First-principles data

We ran DFT (PBE) on the A7 Sb(10$\bar{1}$1) surface (thickness t = 7.2 Å) and found that its calculated bandgap is 0.00 eV. Experiment gives bulk Sb (amorphous) a band gap of 0.1 eV. We ran DFT (PBEsol) on In2ClI (C2/m) and found that its lattice constant a is 15.23 angstrom, its unit cell dimension b is 4.492 angstrom, its unit-cell parameter c is 9.030 angstrom, its ρ$_{calc}$ is 5.170 g/cm³, its avg. NN distance r$_{NN}$ is 3.009 angstrom and its β angle of the conventional unit cell is 125.4 degrees. We ran SevenNet-l3i5 (machine-learned potential) on W$_3$SiGe$_5$ (Fmm2) and found that its ΔH$_f$ is -0.02 eV/atom. We ran mBJ on a substitutional Cd impurity at the In site in corundum-type In$_2$O$_3$ (R$\bar{3}$c) (Cd doping level: 12.5%) and found that its total spin moment m$_s$ of the cell is 1 μ_B and its largest local magnetic moment (spin contribution) is 0.208 μ_B. We ran SCAN on a substitutional Cd impurity at the Al site in layered α-LiAlO$_2$ (biaxially strained by +1% in the (0001) plane ({111} in cubic notation), 25% replaced by cadmium) and found that its total spin moment m$_s$ of the cell is 1 μ_B and its largest local magnetic moment (spin contribution) is 0.139 μ_B. When a (001)-oriented surface of stishovite (SiO$_2$) (thickness t = 8.1 Å) is calculated with HSE06@PBE, the ionization energy is 8.27 eV. As measured, SiO2 (amorphous) has an ionisation energy of 9.4 eV. We ran AM05 on a neutral Cr vacancy in TaMo2CrN4 (P-6m2) (32-atom cell) and found that its density of states within about 0.4 eV of the Fermi energy is 0.391 states/eV per atom. When a 2D slab of BiSbTe$_3$ (P2/m) (2-layer) is calculated with PBE+D3, the EA is 3.80 eV. When a film with its surfaces parallel to the (11$\bar{2}$0) planes of InGaN$_2$ (≈8-Å-thick layer with the outermost In substituted by Sb, indices in the ordered crystal's lattice basis) is calculated with DFT (PBEsol), the calculated lowest direct band-gap energy E$_{dir}$ is 1.342 eV. We ran r2SCAN meta-GGA on the tetragonal HfO$_2$(100) surface (thickness t = 5.4 Å) and found that its EA is 1.97 eV. Measurements on HfO2 (phase not stated) find an electron affinity of 2.5 eV. When the fluorite SrF$_2$(110) surface (thickness t = 6.0 Å) is calculated with HSE06@PBE, the calculated bandgap is 7.24 eV. We ran DFT (PBE) on the SnCdTe$_2$(11$\bar{2}$0) surface (R$\bar{3}$m) (thickness t = 4.5 Å) and found that its E$_{surf}$ is 0.10 J m⁻².